DFT results

With HSE06 hybrid DFT, we obtain for the (110) surface of Ba2SeTe (space group P4/mmm) (16.9 Å film) a CBM depth below vacuum of 2.32 eV.
With DFT (PBEsol), we obtain for the (010) face of monoclinic Al$_5$P$_2$As$_2$Sb (space group Cm, monoclinic) (8.0 Å thin film) a CBM depth below vacuum of 4.37 eV.